Ar at the Σ13 symmetric tilt grain boundary of fcc Cu with boundary plane (320) and tilt axis [001], solute coverage of one atom per 0.69 nm² / RPBE (remark: only its sign in r2SCAN was checked against measurements) / change in ideal work of separation per segregant atom, Rice-Wang thermodynamic model, segregant remaining at its as-fractured site (negative if embrittling): -4.06 eV
S-for-Mo substitution at the commensurate tetragonal MoSi2(110)/β-Si3N4(0001) interface, A = 0.53 nm² per solute, coincidence lattice of 3:1 surface meshes, azimuthal rotation 29.9°, Si3N4 strained by 3.1% and 2.8% / r2SCAN (remark: this method missed its lab check; an idealized interface, with no sites tried inside the Si3N4; the fracture surfaces are metastable; includes a transfer of charge that parted faces wouldn't have) / Δ(2γ_int) per solute atom in the Rice-Wang model, solute on the Si3N4 fracture surface (negative = embrittling): 0.53 eV / W_sep(segregated) − W_sep(clean) per unit area, solute on the Si3N4 fracture surface: 0.16 J/m²
bcc Mo Σ11 (113)[1-10] symmetric tilt grain boundary containing Cu, solute coverage of one atom per 0.99 nm² / PBEsol (remark: only its sign in r2SCAN was checked against measurements) / Rice-Wang change in work of separation per solute atom, solute at its most stable site on either fracture surface (negative if embrittling): -0.52 eV
Ni on the Ti site at the (131) twin boundary in C54 TiSi2, area per solute 0.73 nm², axis convention a < b < c / r2SCAN (remark: not checked against measurements) / change in ideal work of separation per segregant atom, Rice-Wang thermodynamic model, segregant remaining at its as-fractured site (negative if embrittling): -0.43 eV / ΔW_sep per unit area, no solute redistribution after cleavage: -0.09 J/m² / surface segregation energy from a substitutional site in bulk TiSi2, solute left at its as-cleaved site (negative if bound): -1.21 eV
V at the coincidence interface of Ru(0001) with Ti-terminated TiN(111), one solute atom per 1.01 nm², matched at 16:13 surface cells, rotated by 13.9°, TiN strained by 0.3% and 0.3% / r2SCAN (remark: this method missed its lab check; an idealized interface, with no sites tried inside the TiN; the conductor would break within itself first) / Δ(2γ_int) per solute atom in the Rice-Wang model, solute on the TiN fracture surface (negative = embrittling): 1.51 eV / W_sep(segregated) − W_sep(clean) per unit area, solute on the TiN fracture surface: 0.24 J/m²
hcp Ru Σ7 (0001) twist grain boundary containing Mg, solute coverage of one atom per 1.33 nm² / r2SCAN (remark: only its sign was checked against measurements) / Rice-Wang change in work of separation per solute atom, solute at its most stable site on either fracture surface (negative if embrittling): -1.04 eV / ΔW_sep (solute at its lowest-energy fracture-surface site): -0.13 J/m²
Ag substituting for Si at the (112)[1-10] symmetric tilt grain boundary in C11b MoSi2, one solute atom per 0.82 nm² / RPBE (remark: not checked against measurements) / Rice-Wang change in work of separation per solute atom, solute at its most stable site on either fracture surface (negative if embrittling): -1.38 eV
Ru at the Σ5 (001) twist grain boundary in fcc Ir, one solute atom per 0.74 nm² / r2SCAN (remark: only its sign was checked against measurements) / Rice-Wang change in work of separation per solute atom, solute at its most stable site on either fracture surface (negative if embrittling): -0.02 eV / ΔW_sep (solute at its lowest-energy fracture-surface site): 0.00 J/m²
Cu(111)/Si-terminated 3C-SiC(111) coincidence interface containing Au, A = 0.72 nm² per solute, coincidence lattice of 13:9 surface meshes, azimuthal rotation 13.9°, SiC strained by -1.4% and -1.4% / PBEsol (remark: the same calculation in r2SCAN missed its lab check; an idealized interface, with no sites tried inside the SiC; the conductor would break within itself first) / Rice-Wang strengthening energy per solute atom (positive = strengthening, negative = embrittling), solute remaining on the Cu surface: -0.25 eV
substitutional Mo on Ni sites at the (101) twin boundary of MnP-type NiSi, solute coverage of one atom per 1.01 nm² / PBEsol (remark: not checked against measurements; the fracture surfaces are metastable) / change in ideal work of separation per segregant atom, Rice-Wang thermodynamic model, segregant remaining at its as-fractured site (negative if embrittling): -0.77 eV
Mn substituting for Ti at the coincidence interface of C54 TiSi2(001) with Ti-terminated TiN(111), 1 solute atom/1.38 nm², supercell matching 7:19 surface cells, rotation θ = 4.2°, ε(TiN) = -3.1%, -3.6%, with a < b < c / r2SCAN (remark: this method missed its lab check; an idealized interface, with no sites tried inside the TiN; the host has moments that may be an artifact; the interface was relaxed in a higher electronic state; the conductor would break within itself first) / Δ(2γ_int) per solute atom in the Rice-Wang model, solute on the TiSi2 fracture surface (negative = embrittling): -0.02 eV / W_sep(segregated) − W_sep(clean) per unit area, solute on the TiSi2 fracture surface: 0.00 J/m²
W at the coincidence interface of Cu(111) with Ti(0001), one solute atom per 0.66 nm², matched at 4:3 surface cells, rotated by 30°, Ti strained by -0.6% and -0.6% / r2SCAN (remark: this method missed its lab check; an idealized interface, with no sites tried inside the Ti; the conductor would break within itself first) / Rice-Wang strengthening energy per solute atom (positive = strengthening, negative = embrittling), solute remaining on the Ti surface: 1.38 eV / change in work of separation per unit area (solute on the Ti fracture surface): 0.33 J/m²
O substituting for N at the Σ7 (21-30) twin boundary in WC-type TaN, solute coverage of one atom per 0.90 nm² / PBEsol (remark: not checked against measurements; the cut leaves faces that lie above the crystal's plain ones) / Rice-Wang change in work of separation per solute atom, solute at its most stable site on either fracture surface (negative if embrittling): -0.87 eV
Ti at the Σ3 (112)[1-10] symmetric tilt grain boundary in bcc W, one solute atom per 0.74 nm² / RPBE (remark: only its sign in r2SCAN was checked against measurements) / Rice-Wang change in work of separation per solute atom, solute at its most stable site on either fracture surface (negative if embrittling): -0.40 eV
W substituting for Al at the Σ7 (321)[-111] symmetric tilt grain boundary in CsCl-type NiAl, solute coverage of one atom per 0.92 nm² / r2SCAN (remark: not checked against measurements) / Rice-Wang change in work of separation per solute atom, solute at its most stable site on either fracture surface (negative if embrittling): 0.09 eV / ΔW_sep (solute at its lowest-energy fracture-surface site): 0.02 J/m² / segregation energy at the free surface for the solute in its preferred site on either fracture surface, zero at a substitutional site in bulk NiAl (negative = segregates): -0.35 eV
Zr at the Mo(110)/TiN(001) coincidence interface, A = 0.84 nm² per solute, coincidence lattice of 12:10 surface meshes, azimuthal rotation 26.2°, TiN strained by -1.9% and -4.1% / RPBE (remark: the same calculation in r2SCAN missed its lab check; an idealized interface, with no sites tried inside the TiN; the fracture surfaces are metastable) / Rice-Wang strengthening energy per solute atom (positive = strengthening, negative = embrittling), solute remaining on the Mo surface: -0.32 eV
Al substituting for Ni at the coincidence interface of Pnma NiSi(010) with two sheets of graphene, one solute atom per 1.13 nm², matched at 4:21 surface cells, rotated by 12.6°, graphene strained by 2.4% and 1% / r2SCAN+rVV10 (remark: the same calculation in r2SCAN missed its lab check; an idealized interface, with no sites tried inside the graphene) / Δ(2γ_int) per solute atom in the Rice-Wang model, solute on the NiSi fracture surface (negative = embrittling): -0.15 eV / W_sep(segregated) − W_sep(clean) per unit area, solute on the NiSi fracture surface: -0.02 J/m²
Ti substituting for Al at the coincidence interface of Al3Sc(111) with Ti-terminated TiN(111), one solute atom per 0.87 nm², matched at 1:4 surface cells, rotated by 0°, TiN strained by -3.4% and -3.4% / r2SCAN (remark: this method missed its lab check; an idealized interface, with no sites tried inside the TiN; the conductor would break within itself first) / Δ(2γ_int) per solute atom in the Rice-Wang model, solute on the Al3Sc fracture surface (negative = embrittling): 0.06 eV / W_sep(segregated) − W_sep(clean) per unit area, solute on the Al3Sc fracture surface: 0.01 J/m²
In-doped Cu(111)/bilayer graphene coincidence interface, 1 solute atom/0.66 nm², supercell matching 12:13 surface cells, rotation θ = 16.1°, ε(graphene) = -1.5%, -1.5% / RPBE+D4 (remark: the same calculation in r2SCAN missed its lab check; an idealized interface, with no sites tried inside the graphene; its dispersion energy is unsure; its electronic state is unsure) / Rice-Wang strengthening energy per solute atom (negative if embrittling) with the solute on the graphene fracture surface: 2.27 eV
interstitial H at the Al3Sc(111)/N-terminated wurtzite AlN(000-1) coincidence interface, A = 1.16 nm² per solute, coincidence lattice of 4:13 surface meshes, azimuthal rotation 13.9°, AlN strained by 3.2% and 3.2% / RPBE (remark: the same calculation in r2SCAN missed its lab check; an idealized interface, with no sites tried inside the AlN; on the faces it's nearly two separate defects; the conductor would break within itself first; the fracture surfaces are metastable) / Δ(2γ_int) per solute atom in the Rice-Wang model, solute on the Al3Sc fracture surface (negative = embrittling): -0.39 eV
B at the Cu(111)/TaN(0001) coincidence interface with N-terminated WC-type TaN, A = 0.66 nm² per solute, coincidence lattice of 4:3 surface meshes, azimuthal rotation 30°, TaN strained by -0.6% and -0.6% / RPBE (remark: the same calculation in r2SCAN missed its lab check; an idealized interface, with no sites tried inside the TaN; the fracture surfaces are metastable) / Rice-Wang strengthening energy per solute atom (positive = strengthening, negative = embrittling), solute remaining on the Cu surface: 1.15 eV
Rh (fcc) sigma-3 (112)[1-10] symmetric tilt grain boundary containing Nb, solute coverage of one atom per 0.71 nm² / PBEsol (remark: only its sign in r2SCAN was checked against measurements) / change in ideal work of separation per segregant atom, Rice-Wang thermodynamic model, segregant remaining at its as-fractured site (negative if embrittling): 0.07 eV
interstitial fluorine at the Σ = 5 (210)[001] symmetrical tilt grain boundary in fluorite-type NiSi2, solute coverage of one atom per 1.30 nm² / RPBE (remark: not checked against measurements; it's nearly two separate defects in one place; the cut leaves faces that lie above the crystal's plain ones; a host atom has crossed to the other face) / change in ideal work of separation per segregant atom, Rice-Wang thermodynamic model, segregant remaining at its as-fractured site (negative if embrittling): -0.70 eV
Cl substituting for Co at the coincidence interface of B20 CoSi(001) with TiN(001), A = 0.77 nm² per solute, coincidence lattice of 4:9 surface meshes, azimuthal rotation 0°, TiN strained by -2.4% and -2.4% / r2SCAN (remark: this method missed its lab check; an idealized interface, with no sites tried inside the TiN; r2SCAN probably overstates its magnetism; the host has moments that may be an artifact; the interface was relaxed in a higher electronic state) / Δ(2γ_int) per solute atom in the Rice-Wang model, solute on the CoSi fracture surface (negative = embrittling): -3.63 eV / W_sep(segregated) − W_sep(clean) per unit area, solute on the CoSi fracture surface: -0.76 J/m²
Co-doped Ir(111)/bilayer graphene coincidence interface, 1 solute atom/0.83 nm², supercell matching 13:16 surface cells, rotation θ = 13.9°, ε(graphene) = -0.5%, -0.5% / RPBE+D4 (remark: the same calculation in r2SCAN missed its lab check; an idealized interface, with no sites tried inside the graphene) / Rice-Wang strengthening energy per solute atom (positive = strengthening, negative = embrittling), solute remaining on the Ir surface: -0.02 eV
Σ5 (310)[001] symmetric tilt CSL boundary in L1₂ Al3Sc with Al substituted by Ag, solute coverage of one atom per 1.06 nm² / PBEsol (remark: not checked against measurements) / change in ideal work of separation per segregant atom, Rice-Wang thermodynamic model, segregant remaining at its as-fractured site (negative if embrittling): 0.48 eV
C on the Si site at the coincidence interface between the (110) face of tetragonal MoSi2 and two graphene layers, 1 solute atom/0.71 nm², supercell matching 4:13 surface cells, rotation θ = 13.9°, ε(graphene) = 2.1%, 1.8% / RPBE+D4 (remark: the same calculation in r2SCAN missed its lab check; an idealized interface, with no sites tried inside the graphene) / Δ(2γ_int) per solute atom in the Rice-Wang model, solute on the MoSi2 fracture surface (negative = embrittling): -0.01 eV
interstitial H at the coincidence interface of Al-terminated θ-CuAl2(001) with Ti(0001), one solute atom per 1.08 nm², matched at 3:15 surface cells, rotated by 15°, Ti strained by 0.1% and -3.6% / RPBE (remark: the same calculation in r2SCAN missed its lab check; an idealized interface, with no sites tried inside the Ti; the partner has distorted; the interface was relaxed in a higher electronic state; the conductor would break within itself first; the fracture surfaces are metastable) / Rice-Wang strengthening energy per solute atom (positive = strengthening, negative = embrittling), solute remaining on the Ti surface: -0.51 eV
Zn substituting for Al at the Σ5 (310)[001] symmetric tilt grain boundary in CsCl-type RhAl, one solute atom per 0.84 nm² / PBEsol (remark: not checked against measurements) / Rice-Wang change in work of separation per solute atom, solute at its most stable site on either fracture surface (negative if embrittling): -0.01 eV
Al-for-Mo substitution at the coincidence interface of TiN(001) on tetragonal MoSi2(110), A = 1.06 nm² per solute, coincidence lattice of 6:12 surface meshes, azimuthal rotation 1.7°, TiN strained by 2.7% and -3.8% / PBEsol (remark: the same calculation in r2SCAN missed its lab check; an idealized interface, with no sites tried inside the TiN; a lower, rearranged form isn't counted) / Δ(2γ_int) per solute atom in the Rice-Wang model, solute on the MoSi2 fracture surface (negative = embrittling): -0.99 eV
W-for-Cu substitution at the Al-terminated θ-CuAl2(001)‖TiN(001) coincidence interface, A = 0.72 nm² per solute, coincidence lattice of 1:4 surface meshes, azimuthal rotation 0°, TiN strained by 0.3% and 0.3% / RPBE (remark: the same calculation in r2SCAN missed its lab check; an idealized interface, with no sites tried inside the TiN; may depend strongly on the coverage) / Δ(2γ_int) per solute atom in the Rice-Wang model, solute on the TiN fracture surface (negative = embrittling): 4.98 eV
P on the Si site at the coincidence interface between tetragonal MoSi2(110) and Ta-terminated TaN(0001) in the WC structure, A = 0.71 nm² per solute, coincidence lattice of 4:9 surface meshes, azimuthal rotation 0.1°, TaN strained by 2.8% and 2.5% / PBEsol (remark: the same calculation in r2SCAN missed its lab check; an idealized interface, with no sites tried inside the TaN; the conductor would break within itself first) / Δ(2γ_int) per solute atom in the Rice-Wang model, solute on the MoSi2 fracture surface (negative = embrittling): 0.07 eV